Computed values

Within r2SCAN+rVV10, GaInSeS(0001) (space group P6_3mc) is found to have a surface energy σ of 0.1 J/m2.
Nb3ScBa4O12(110) (space group Im-3m) was studied in r²SCAN, where its surface energy σ equals 1.4 J/m2.
Within r2SCAN+rVV10, In2BaAs2(10-11) (space group P6_3/mmc) is found to have a surface energy σ of 0.8 J/m2.
Al2GeTe(211) (space group I-42d) was studied in r2SCAN+rVV10, where its surface energy σ equals 0.8 J/m2.